Ge3S4Te2 [P3m1]; r2SCAN+rVV10; density of states within about 0.2 eV of the Fermi energy 0.450 states/eV per atom
Na2CaHfTe4 [P2/m], at 8 GPa; HSE06; computed energy band gap 0.45 eV
HfSe3 [P21/m]; rVV10; volume per atom 24.4 Å^3/atom
Ti2Sn [I4/mmm]; r²SCAN; density of states within about 0.2 eV of the Fermi energy 1.083 states/eV per atom; avg. Fermi velocity v_F 1.882 10⁵ m/s
CaPb2WO6 [C2/m]; MACE-MPA-0 (machine-learned potential) (remark: doubtful: the cell and its end members may not have kept one structure); excess enthalpy over a mechanical mixture of C2/m Ca3WO6 and C2/m Pb3WO6 -29.99 meV atom⁻¹
Mo2SSe2Te [R3m]; HSE06+D3(BJ); computed direct band gap 1.029 eV
Ba2IrH5 [I4mm], constrained to the Sr2IrH5 lattice; HSE12s; computed direct band gap 0.739 eV
InAl3BP5 [R3m]; PET-OMat-S (machine-learned potential); formation energy -0.30 eV/atom
Pd2AgZn [P4/mmm], constrained to the Au2AgZn lattice; r²SCAN; ρλ along the c-axis 11.97 10⁻¹⁶ Ω m²
Li4HF3 [Pm-3m], +2.25% shear strain between [110] and [001]; TM; computed energy band gap 7.26 eV
Ba2ZrSnO6 [Fm-3m], under 6 GPa; PBEsol; min. optical phonon freq. at Γ (imag. as negative) 45.07 1/cm; isotropic average of the lattice thermal conductivity tensor at 300 K 7.429 W/mK; mean κ_lat of the monoisotopic crystal at T = 300 K 7.520 W/mK
Y2PtGa [Amm2]; MS-PBEl; density of states within about 0.4 eV of the Fermi energy 0.755 states/eV per atom